{"formula": "tetragonal SrCaCu2Se4", "sg": "P4/mmm, tetragonal", "xc": "MACE-MPA-0 (machine-learned potential)", "cell volume per atom [Å3/atom]": 24.3}
{"formula": "trigonal MgZnTe2", "sg": "P3m1, trigonal", "case": "+2.4% biaxial strain in the (0001) plane", "xc": "PBE+D3", "cell volume per atom [Å3/atom]": 31.8}